[DFT-PBE] LaScTa2O8 (C2): Sc-site bond length averaged over the 8 nearest neighbours = 2.344 Å